Simulation summary

Calculations on a Ga atom (with a share of the trapped electrons; neighbours O at 1.89, 1.89 and 1.99 Å; nearest metal Ga at 2.43 Å; 1.57 Å from the defect) at an O vacancy (charge 0; the missing O was bonded to 3 Ga; nearest metals Ga at 1.5 Å, Ga at 1.6 Å, Ga at 2.6 Å, Ga at 3.5 Å and Zn at 3.5 Å) in amorphous In-Ga-Zn-O (In:Ga:Zn = 1:4:1) with LAK ΔSCF on r2SCAN geometries (remark: not checked against measurements; a learned potential made the glass) yield a Ga 2p core-level shift (CLS) from the mean Ga binding energy in the pristine film of -0.15 eV.
With LAK ΔSCF on r2SCAN geometries, we obtain for a Ga atom (neighbours O at 1.82, 1.83, 1.90, 2.15 and 2.26 Å; nearest metal Ga at 2.90 Å) in amorphous In-Ga oxide (In:Ga = 1:5) (defect-free, quenched sample 7) (remark: not checked against measurements; a learned potential made the glass) a Ga 2p core-level shift (CLS) from the mean Ga binding energy in the pristine film of 0.28 eV.
With HSE06 ΔSCF on r2SCAN geometries, we obtain for a Ga atom (neighbours O at 1.82, 1.86, 1.88 and 1.92 Å; nearest metal Zn at 2.94 Å; 3.13 Å from the defect) at interstitial H (charge +1; as a hydroxyl; nearest metals Ga at 2.4 Å, Zn at 2.6 Å, Ga at 2.6 Å, Zn at 3.1 Å and Ga at 3.1 Å) in amorphous Ga-Zn oxide (Ga:Zn = 5:1) (remark: not checked against measurements; a learned potential made the glass; includes a lasting rearrangement of the glass; without the cell's charged background, about 0.2 eV higher per unit of positive charge) a Ga 2p core-level shift (CLS) from the mean Ga binding energy in the pristine film of 0.28 eV.
With r2SCAN ΔSCF, we obtain for a Ga atom (neighbours O at 1.84, 1.86 and 1.88 Å; H at 1.59 Å; nearest metal Ga at 2.97 Å; 1.59 Å from the defect) at an O vacancy holding one H (charge +1; as H on metal; the missing O was bonded to 3 Ga; nearest metals Ga at 1.9 Å, Ga at 1.9 Å, Ga at 2.6 Å, In at 3.2 Å and Ga at 3.3 Å) in amorphous In-Ga oxide (In:Ga = 1:2) (remark: not checked against measurements; a learned potential made the glass; without the cell's charged background, about 0.2 eV higher per unit of positive charge) a Ga 2p core-level shift (CLS) from the mean Ga binding energy in the pristine film of -0.11 eV.
Calculations on Os on Ga's site in zinc-blende GaP [F-43m] (charge +1, atom: Ga with 4 P at 2.35 to 2.41 Å, 3.9 Å from the defect) with PBEsol ΔSCF on r2SCAN geometries (remark: such values missed their lab check, which had only other elements; one k-point can split like atoms by about 0.3 eV) yield a ΔBE(Ga 2p) vs. defect-free bulk of 0.18 eV.
With HSE06 ΔSCF on r2SCAN geometries, we obtain for a Ga atom (neighbours O at 1.82, 1.86 and 1.95 Å; H at 1.59 Å; nearest metal Zn at 2.95 Å; 1.59 Å from the defect) at an O vacancy holding one H (charge -1; as H on metal; the missing O was bonded to 2 Ga and 1 Zn; nearest metals Ga at 1.9 Å, Zn at 2.1 Å, Ga at 2.6 Å, Zn at 3.0 Å and Zn at 3.1 Å) in amorphous Ga-Zn oxide (Ga:Zn = 1:1) (remark: not checked against measurements; a learned potential made the glass; metals trap two of the electrons; without the cell's charged background, about 0.2 eV higher per unit of positive charge) a Ga 2p core-level shift (CLS) from the mean Ga binding energy in the pristine film of -0.17 eV.
With LAK ΔSCF on r2SCAN geometries, we obtain for a Ga atom (neighbours O at 1.90, 1.91, 1.93, 1.94 and 2.04 Å; nearest metal Zn at 3.06 Å) in amorphous In-Ga-Zn-O (In:Ga:Zn = 2:1:2) (defect-free, quenched sample 7) (remark: not checked against measurements; a learned potential made the glass) a Ga 2p core-level shift (CLS) from the mean Ga binding energy in the pristine film of -0.37 eV.
With r2SCAN ΔSCF on HSE06 geometries, we obtain for a Ga atom (bonded to 4 O at 1.81 to 1.97 Å; 2.7 Å from the defect's centre; 3.0 Å into the amorphous InGaZnO4 from the interface) at an O vacancy with added Cl (charge +1; 2.5 Å into the amorphous InGaZnO4 from the interface) in a stack of a-SiO2 on a-InGaZnO4 (remark: atoms' shifts narrowly missed their lab check; one small model of the interface; includes a wider rearrangement of the stack) a Ga 2p binding energy shift with respect to the same atom without the defect of 0.51 eV.
With LAK ΔSCF on r2SCAN geometries, we obtain for a Ga atom (neighbours O at 1.80, 1.81, 1.91 and 2.08 Å; nearest metal Ga at 3.08 Å; 2.22 Å from the defect) at an O vacancy (charge +2; the missing O was bonded to 1 In, 1 Ga and 1 Zn; nearest metals Ga at 2.2 Å, In at 2.5 Å, Zn at 2.6 Å, In at 3.1 Å and Ga at 3.5 Å) in amorphous In-Ga-Zn-O (In:Ga:Zn = 3:2:1) (remark: not checked against measurements; a learned potential made the glass; without the cell's charged background, about 0.2 eV higher per unit of positive charge) a Ga 2p core-level shift (CLS) from the mean Ga binding energy in the pristine film of 0.86 eV.
With HSE06 ΔSCF on r2SCAN geometries, we obtain for Pb_Ga in GaN (charge +1, atom: Ga with 4 N at 1.93 to 1.96 Å, 3.3 Å from the defect) (remark: such values missed their lab check, which had only other elements) a ΔBE(Ga 2p) vs. defect-free bulk of 0.44 eV.
Calculations on a Ga atom (neighbours O at 1.89, 1.89, 1.90 and 2.16 Å; H at 1.69 Å; nearest metal Ga at 3.09 Å; 1.69 Å from the defect) at interstitial H (charge -1; as H on metal; nearest metals Ga at 1.7 Å, In at 2.2 Å, In at 2.8 Å, Ga at 2.9 Å and Ga at 3.1 Å) in amorphous In-Ga oxide (In:Ga = 2:1) with r2SCAN ΔSCF (remark: not checked against measurements; a learned potential made the glass; the structure isn't a minimum in HSE06; usually not the lowest form at this charge; without the cell's charged background, about 0.2 eV higher per unit of positive charge) yield a Ga 2p core-level shift (CLS) from the mean Ga binding energy in the pristine film of -0.33 eV.
With r2SCAN ΔSCF on HSE06 geometries, we obtain for a Ga atom (bonded to 1 H at 1.66 Å, 3 N at 1.97 to 2.04 Å and 1 O at 2.01 Å; bonded to the added H; 0.8 Å into the Al0.25Ga0.75N from the interface at the Ga face (0001) of Al0.25Ga0.75N) at interstitial H (charge -1; 0.3 Å into the amorphous Al2O3 from the interface at the Ga face (0001) of Al0.25Ga0.75N) in a stack of Al2O3 on Al0.25Ga0.75N(0001) (remark: atoms' shifts narrowly missed their lab check; one small model of the interface; the glass has partly ordered) a ΔBE(Ga 2p) vs. the interior average of defect-free Al0.25Ga0.75N of -0.39 eV.
Calculations on a Ga atom (neighbours O at 1.84, 1.88, 2.05 and 2.08 Å; H at 1.63 Å; nearest metal Zn at 2.89 Å; 1.63 Å from the defect) at an O vacancy holding two H (charge 0; as two H on metals; the missing O was bonded to 2 Ga and 2 Zn; nearest metals Zn at 1.9 Å, Ga at 2.0 Å, Ga at 2.1 Å, Zn at 2.4 Å and Zn at 3.4 Å) in amorphous In-Ga-Zn-O (In:Ga:Zn = 1:3:2) with HSE06 ΔSCF on r2SCAN geometries (remark: not checked against measurements; a learned potential made the glass) yield a Ga 2p core-level shift (CLS) from the mean Ga binding energy in the pristine film of -0.09 eV.
Calculations on a Ga atom (with a share of the trapped electrons; neighbours O at 1.84, 1.86 and 2.03 Å; nearest metal Ga at 2.37 Å; 1.58 Å from the defect) at an O vacancy (charge 0; the missing O was bonded to 3 Ga; nearest metals Ga at 1.6 Å, Ga at 1.7 Å, Zn at 3.4 Å, Zn at 3.4 Å and Ga at 3.5 Å) in amorphous Ga-Zn-O with Ga:Zn = 2:1 with HSE06 ΔSCF on r2SCAN geometries (remark: not checked against measurements; a learned potential made the glass; includes a lasting rearrangement of the glass) yield a Ga 2p core-level shift (CLS) from the mean Ga binding energy in the pristine film of -0.33 eV.
Calculations on Ga on Zr's site next to Ti on Zr's site in monoclinic ZrO2 [P21/c] (charge -1, atom: Ga with 6 O at 1.93 to 2.47 Å, part of the defect) with r2SCAN ΔSCF (remark: such values missed their lab check, which had only other elements) yield a Ga 2p XPS chemical shift vs. Ga on the Zr site (q = -1) of 0.02 eV, an initial-state term of ΔE_B(Ga 2p) (reference: Ga on the Zr site, defect charge -1) of 0.03 eV and a Ga 2p XPS shift due to final-state effects (referenced to gallium substituting for zirconium in the -1 charge state) of -0.01 eV.